Calculated properties

compound; space group; case; theory; calculated electronic band gap [eV]
Ga₂In₅BN₈; P3m1, no. 156; -; TPSS; 0.0
RuCo3Ag; R3m; at 4 GPa; r²SCAN; 0.0
NbW3SSe7; P3m1; at 4.5 GPa; GFN1-xTB (tight binding); 0.0
ordered W₀.₅Mo₀.₅Se₀.₂₅Te₁.₇₅; P3m1, no. 156; -; r2SCANh; 0.9
Ga5InN6; Pmm2; -; DFT-LDA; 1.1
Zn₄CdMgO₆; P3, no. 143; (0001) plane strained biaxially by +1.5%; evGW@r2SCAN; 3.3
NbPd2; Immm; -1.2% biaxial strain in the (001) plane; HSE; 0.0
Mo4IrCoSi2; P-4m2; -; HSE; 0.0
TiSn2SSe5; P3m1; -; HSE; 1.0
Li₂Au₂La; I4/mmm, no. 139; (001) plane strained biaxially by +1.6%; r²SCAN; 0.0
FePd2Se2; Ibam; -2.4% uniaxial strain along [010], other dimensions held; HSE; 0.0
Zn₂Cd₄S₃Te₃; Cm, no. 8; -; GW (G₀W₀@r2SCAN); 1.2
Sn₄Ta₂Sc; I4/mmm, no. 139; -; HSE; 0.0
MnBeO₂; I4̄2d, no. 122; using the BeMgO₂ cell parameters; HSE; 3.0
ErZrCo2; Amm2; -; GGA-PBEsol; 0.0
Al₂F₃; C2/m, no. 12; using the In₂F₃ cell parameters; AM05; 0.9